Computed values

Within r²SCAN+U+rVV10, NaCuNpCl6 (P-31c) is found to have an electric field gradient (EFG) Vzz at sodium nuclei of -0.097 ×10²¹ V/m², a (Vxx − Vyy)/Vzz at the Na site of 0.00, a magnitude of the Na quadrupole coupling constant of 0.244 MHz, a highest pure quadrupole resonance frequency of sodium of 0.122 MHz, an electric field gradient (EFG) Vzz at copper nuclei of 0.22 ×10²¹ V/m² and a (Vxx − Vyy)/Vzz at the Cu site of 0.00.

Within r2SCAN, tetragonal AlCa8 (I4/mmm, tetragonal) is found to have a nearest-neighbour Ca–Ca distance of 3.48 angstrom and a minimum calcium–aluminum bond distance d_min of 3.62 angstrom.